DFT (LDA) gives ScGaAl (P-6m2, No. 187) (remark: without LO-TO splitting) a highest zone-center phonon of 350 cm-1.